Computed values

PBE predicts that body-centered cubic Mo has a cell parameter a of 3.163 Å, a ρ_calc of 10.07 g/cc, a mean nearest-neighbour distance of 2.739 Å and a minimum interatomic distance of 2.739 Å. In the lab, it shows a = 3.15 Å (bcc, 298 K) and a density of 10.2 g/cm³ (bcc, 298 K). r2SCAN gives triclinic W-Al compound WAl4 (P1) a cell parameter a of 5.198 Å, a unit-cell parameter b of 5.238 Å and a cell length c of 9.219 Å. PBEsol gives As substituting for S in ReSTe (F-43m) (25% As) a cell parameter a of 10.05 Å, a doped-site bond distance d_avg, averaged over the 3 nearest neighbours of 2.484 Å and a relative change in volume per atom of 0.276 %. PBE+D3(BJ) predicts that Sb replacing W (Sb_W) in hexagonal ordered W0.5Mo0.5S2 (P-6m2) (1 in every 4 substituted) has a cell parameter a of 3.235 Å, a cell length c of 11.95 Å, a doped-site bond distance d_avg, averaged over the 6 nearest neighbours of 2.530 Å and a relative change in volume per atom of 4.045 %.